Calculated properties

Calculations on AlFe$_{14}$Zn (P4/mmm) with r2SCAN meta-GGA yield a volume of 11.9 Å³ per atom.
With r²SCAN+U, we obtain for O$_{24}$P$_{6}$Sn$_{2}$TiV$_{3}$ (P1) a volume of 13.1 Å³ per atom.
With r2SCAN meta-GGA, we obtain for MgZr3N (C2/m) a volume of 18.7 Å³ per atom.
With r2SCAN meta-GGA, we obtain for B$_{2}$K$_{2}$O$_{6}$Pb (R$\bar{3}$m) a volume of 13.2 Å³ per atom.
Calculations on Au$_{4}$Mg$_{2}$Pt (I4/mmm) with r2SCAN meta-GGA yield a volume of 18.2 Å³ per atom.
With r2SCAN meta-GGA, we obtain for KHgBe2F8 (C2/m) a volume of 14.3 Å³ per atom.
With r²SCAN+rVV10, we obtain for C18H16O5S (P-1) a volume of 9.3 Å³ per atom.
With r2SCAN meta-GGA, we obtain for Ba2AgCuS2F2 (P-4m2) a volume of 20.1 Å³ per atom.
With r2SCAN meta-GGA, we obtain for 6H-perovskite Ba$_{3}$CdO$_{9}$Ru$_{2}$ a volume of 14.6 Å³ per atom.
Calculations on Ag$_{5}$Ba$_{4}$Rh$_{2}$ (P2/m) with r2SCAN meta-GGA yield a volume of 27.9 Å³ per atom.
Calculations on NpSbSe$_{4}$ (C2/m) with r²SCAN+rVV10 yield a volume of 28.8 Å³ per atom.
Calculations on AgCrRb$_{2}$S$_{4}$ (Fddd) with r²SCAN+rVV10 yield a volume of 27.2 Å³ per atom.